Compound  Space group  Case  Method  Remark  Result
the reaction CH3NH* → CH3N* + H* on Rh(111)  -  -  harmonic transition-state theory on rev-vdW-DF2  this method missed its lab check on barriers  log10(kf/s⁻¹) at 200 °C 6.1; log10(kf/s⁻¹) at 300 °C 7.4; log10(kf/s⁻¹) at 400 °C 8.3; log10 of the site-normalized backward rate constant in s⁻¹ at unit coverages, 300 °C 1.7
the gas-phase dissociation Bi(OMe) → Bi + OCH3  -  -  PBE0-D3(BJ)//ωB97X-D3(BJ)  not checked against measurements  D_0 2.09 eV
the reaction HN(CH3)2* → N(CH3)2* + H* on Mo(111)  -  -  optB88-vdW//rev-vdW-DF2  the same calculation in rev-vdW-DF2 missed its lab check  reaction barrier measured from the adsorbed reactant 0.79 eV; ETS − E(gas-phase reactant) -0.57 eV
clean (100) surface of silicon with p(2×2) ordering of buckled dimers  -  Ti atom (bonded to 4 O, and to 2 Si of the surface) of intact adsorbed Ti(OMe)4, 0.85 nm⁻² coverage  r2SCAN ΔSCF on r2SCAN+rVV10 geometries  not checked against measurements; less sure, as electrons probably drifted into a level that the hole pulls down; less sure for a transition metal in a compound  core-level Ti 2p3/2 binding-energy shift (relative to Ti bonded to 4 O in gaseous Ti(OMe)4) -0.80 eV; final-state (screening) part of the Ti 2p3/2 shift (relative to Ti bonded to 4 O in gaseous Ti(OMe)4) -3.22 eV
dissociative ionization of gaseous AlCl(NCO) into Al(NCO) + Cl⁺ + 2 e⁻ by electron impact  -  -  B2GP-PLYP-D3(BJ)//ωB97X-D3(BJ)  not checked against measurements  thermodynamic threshold energy at 0 K 15.95 eV
silylated SiO2 (α-cristobalite, (101) face) with 2.4 –OSi(CH₃)₃ and 2.4 residual OH per nm²  -  C atom (bonded to H, O and 2 C) of intact adsorbed AlMe2(OiPr), 0.61 nm⁻² coverage  PBEsol ΔSCF on r2SCAN+rVV10 geometries  not checked against measurements; one of several forms of this termination  ΔEB(C 1s) relative to C bound to H, O and 2 C in the free Me2Al(OiPr) molecule -1.56 eV
InGaZnO4  #10  pair made of a Zn-on-Ga antisite and H at an interstitial site, cation-ordered structure, total magnetic moment 1 μB for q = +1 and 0 μB for q = 0  DD-r2SCAN  such values missed their lab check  effective harmonic phonon energy of the q = +1 potential energy curve in the +1/0 configuration coordinate diagram 25 meV; E_rel (q = 0, from the q = +1 geometry) 1.28 eV; Huang–Rhys factor S for relaxation in charge state 0 from the geometry of charge state +1 38; effective harmonic phonon energy of the q = 0 potential energy curve in the +1/0 configuration coordinate diagram 30 meV; PL band width W(0 K) for electron capture by the +1 state 0.51 eV
an adlayer of atomic H on Si-terminated tetragonal MoSi2(112)  -  1.24 nm² cell  rev-vdW-DF2  not checked against measurements; the surface itself rearranges; at best metastable in rev-vdW-DF2; may be far too high, as forms that rebuild the surface were set aside  E_f per adsorbate at 23.4 nm⁻² (average, referenced to H2(g)) 0.01 eV
In-Zn-O in the amorphous phase (In:Zn at. ratio 5:1)  -  In atom (bonded to 6 O at 2.06 to 2.58 Å), quenched structure 1, no defects  DFT (r2SCAN)  such values missed their lab check, which had only other elements; a learned potential made the glass  QCC C_Q for In-115 -307 MHz; asymmetry parameter of the nuclear quadrupole interaction 0.48
O vacancy with extra NH, near the a-HfO2/a-In2O3 interface  -  z = 1.3 Å into amorphous In2O3, with z = 0 at interface 1  DFT (r2SCAN)  one site in one model; a nearby site is lower; a lower state of another sort isn't counted; a lower structure may be missing; the passivant doesn't stay bonded at the defect; includes a wider rearrangement of the stack; not checked against measurements  passivation energy relative to N2 and H2 molecular reservoirs (negative = exothermic), EF at midgap of amorphous In2O3 0.99 eV; passivation energy, NH3 in and H2 out, exothermic < 0, Fermi level at amorphous In2O3 mid-gap 1.98 eV
shorted metal-ferroelectric-metal structure of Pca2_1 Hf0.5Zr0.5O2(111) with Ru(0001) as top and bottom electrodes  -  single-domain ordered-alloy slab with 6 cation planes, hexagonal close-packed ruthenium strained to match it, abrupt contacts, P = 0 for cubic fluorite, fluorine excess of 1/2 per outermost cation at the top contact, P directed toward it  r2SCAN+rVV10  not checked against measurements  out-of-plane electric field in the film (negative when opposite to the polarization) 1.7 MV/cm
wurtzite AlN  -  substitutional Ge on the N site, charge +1, spin 1, about Cs symmetry, nucleus: Al with 3 N at 1.84 to 1.87 Å and 1 Ge at 2.32 Å, 2.32 Å from the atom with the most spin, mean of 2 alike  PBEsol on HSE06 geometries  the isotropic part lacks core polarization  isotropic component of the aluminum-27 hyperfine interaction 29.1 MHz; axial hyperfine coupling constant b of ²⁷Al with A∥ = a + 2b 7.53 MHz